[DFT (r2SCAN)] Sn5Ge2Si5 (space group P1), neutral Si vacancy (next to 2 Ge, 1 Si and 1 Sn), 24-atom cell, from the pure elements (remark: doubtful): formation energy = 1.26 eV
[DFT-LDA] SnSi6Ge7 (space group Cm), neutral Si vacancy (site 4 of 6), 42-atom cell, from the pure elements (remark: doubtful: it includes the strain energy of another functional's geometry): formation energy = 2.53 eV
[DFT (PBEsol)] Au2CoSc3 (space group P4/mmm), neutral scandium-on-cobalt antisite defect, 24-atom supercell, referenced to the pure elements: formation energy = 1.58 eV
[DFT (r2SCAN)] Cu8PdSc3 (space group P3m1), neutral scandium monovacancy (next to 12 Cu, 3 Pd and 1 Sc), 36-atom supercell, referenced to the pure elements: formation energy = 3.39 eV
[DFT (PBEsol)] Fe5Hf6Ni (space group Immm), neutral iron monovacancy (site 2 of 3), 24-atom supercell, referenced to the pure elements: formation energy = 1.08 eV
[r²SCAN+rVV10] PbCd7S8 (space group Amm2), neutral Cd vacancy (site 3 of 4), 32-atom cell, from the pure elements (remark: doubtful: it includes the strain energy of another functional's geometry): formation energy = 2.99 eV
[DFT (PBEsol)] Pd9TaY2 (space group P4/mmm), neutral yttrium-on-palladium antisite defect (site 4 of 4), 24-atom supercell, referenced to the pure elements: formation energy = 2.10 eV
[hybrid DFT (HSE06)] Mg2O7SrTi2 (space group Imm2), neutral titanium monovacancy, 24-atom supercell, referenced to the pure elements (remark: doubtful: it includes the strain energy of another functional's geometry): formation energy = 16.43 eV
[MACE-MPA-0+D3(BJ) (machine-learned potential)] elpasolite Cl6Cs2NaSb, neutral oxygen interstitial defect, 30-atom supercell, referenced to the pure elements: formation energy = 0.52 eV
[SevenNet-0 (machine-learned potential)] CdF6Rh (space group R-3), neutral fluorine monovacancy, 32-atom supercell, referenced to the pure elements: formation energy = 2.38 eV
[PET-MAD-S 1.6 (machine-learned potential)] Ir2ZnZr (space group Fm-3m), neutral iridium monovacancy, 32-atom supercell, referenced to the pure elements: formation energy = 0.71 eV
[PET-OMat-S (machine-learned potential)] AlCrS4Zn (space group Imma), neutral aluminum-on-zinc antisite defect, 28-atom supercell, referenced to the pure elements: formation energy = -0.35 eV
[DFT (r2SCAN)] MgLaCuZn (space group F-43m), neutral Zn-on-Mg antisite, 32-atom cell, from the pure elements: formation energy = 0.30 eV
[GAM] S3SeVW (space group P3m1), neutral vanadium monovacancy (next to 3 S and 3 Se), 36-atom supercell, referenced to the pure elements (remark: doubtful: it includes the strain energy of another functional's geometry): formation energy = 2.85 eV
[DFT (r2SCAN)] Pt3Se8Ti (space group P-3m1), neutral platinum monovacancy (site 2 of 2), 36-atom supercell, referenced to the pure elements (remark: doubtful: it includes the strain energy of another functional's geometry): formation energy = 3.44 eV
[DFT (PBEsol)] BiN2Sc4Sn (space group P-6m2), neutral scandium-on-bismuth antisite defect, 32-atom supercell, referenced to the pure elements: formation energy = 0.93 eV
[r²SCAN+SOC] Hf3Zr3ZnBi2 (space group P31m), neutral Zn-on-Zr antisite, 27-atom cell, from the pure elements (remark: doubtful: it includes the strain energy of another functional's geometry): formation energy = 1.98 eV
[optPBE-vdW] AuIn8Y2 (space group P4/mmm), neutral carbon interstitial defect, 33-atom supercell, referenced to the pure elements (remark: doubtful: it includes the strain energy of another functional's geometry): formation energy = 2.04 eV
[MS1] Cl4Cu2KLi (space group I222), neutral lithium-on-copper antisite defect, 32-atom supercell, referenced to the pure elements (remark: doubtful: it includes the strain energy of another functional's geometry): formation energy = -2.56 eV
[DFT (PBEsol)] CaSi3Zn4 (space group P4/mmm), neutral zinc-on-silicon antisite defect (5-fold site), 32-atom supercell, referenced to the pure elements: formation energy = -0.01 eV
[PET-MAD-S 1.6 (machine-learned potential)] GaMg3 (space group R-3m), neutral gallium monovacancy (site 2 of 2), 32-atom supercell, Mg-rich conditions: formation energy = 1.09 eV
[DFT (r2SCAN)] Zr12InAl3 (space group P4/mmm), neutral Zr vacancy (site 3 of 5), 32-atom cell, from the pure elements: formation energy = 2.06 eV
[HSE06+D3(BJ)] I2SSb2Se (space group Pm), neutral selenium-on-iodine antisite defect (3-fold site), 24-atom supercell, referenced to the pure elements (remark: doubtful: it includes the strain energy of another functional's geometry): formation energy = 1.68 eV
[DFT (PBEsol)] Na4TiO4 (space group P-1), neutral Na vacancy (site 2 of 4), 36-atom cell, from the pure elements: formation energy = 3.88 eV
[DFT (PBEsol)] NbPt12Ti3 (space group P4/mmm), neutral titanium monovacancy (site 1 of 2), 32-atom supercell, referenced to the pure elements: formation energy = 2.83 eV
[DFT-LDA] GeNi6Ti (space group P4/mmm), neutral germanium monovacancy, 32-atom supercell, referenced to the pure elements (remark: doubtful: it includes the strain energy of another functional's geometry): formation energy = 3.31 eV
[DFT-LDA] HS2Sb (space group P-1), neutral sulfur monovacancy (next to 1 H), 32-atom supercell, referenced to the pure elements (remark: doubtful: it includes the strain energy of another functional's geometry): formation energy = 1.47 eV
[DFT (r2SCAN)] In3Ga4As2Sb5 (space group P1), neutral Sb vacancy (site 3 of 5), 28-atom cell, from the pure elements: formation energy = 3.11 eV
[hybrid DFT (HSE06)] HfNiSi (space group R-3m), neutral hafnium-on-nickel antisite defect (7-fold site), 36-atom supercell, referenced to the pure elements (remark: doubtful: it includes the strain energy of another functional's geometry): formation energy = 6.14 eV
[DFT (r2SCAN)] AlMo5Nb6 (space group C2/m), neutral molybdenum monovacancy (site 3 of 3), 24-atom supercell, referenced to the pure elements: formation energy = 2.78 eV
[PET-MAD-S 1.6 (machine-learned potential)] Pt5S4Se6 (space group P-3m1), neutral Pt vacancy (site 3 of 3), 60-atom cell, from the pure elements (remark: doubtful: it includes the strain energy of another functional's geometry): formation energy = 4.57 eV
[N12] ordered MoS0.25Te1.75 (space group P1), neutral molybdenum monovacancy (site 2 of 4), 24-atom supercell, referenced to the pure elements (remark: doubtful: it includes the strain energy of another functional's geometry): formation energy = 3.62 eV